Computed values

1. SnSi3Ge4 (Pm): GFN1-xTB (tight binding) energy difference ΔE with respect to the Cm arrangement having 42% dissimilar-atom pairs -4.216 meV per atom
2. monoclinic In3AlSb4 (Cm, No. 8): PET-OMAD-S (machine-learned potential) energy difference ΔE with respect to the Cm arrangement having 42% dissimilar-atom pairs 3.856 meV per atom
3. AlGa3As4 (Pm): PBE+D3(BJ) (remark: doubtful: it includes the strain energy of another functional's geometry) energy difference ΔE with respect to the Cm arrangement having 42% dissimilar-atom pairs 0.104 meV per atom
4. MgZn3O4 (Cc): rigid-ion Morse (force field) energy difference ΔE with respect to the Cm arrangement having 42% dissimilar-atom pairs -0.258 meV per atom